Computed values

Crystal, Symmetry, Method, Remark, Alloy formation enthalpy from the I4/m parent compounds PtAg₄ and PtCd₄ [meV atom⁻¹]
PtCd₂Ag₂, "Cm, No. 8", AM05, doubtful: it includes the strain energy of another functional's geometry, -58.11
PtCd₃Ag, "Cm, No. 8", WC, doubtful: it includes the strain energy of another functional's geometry, -56.04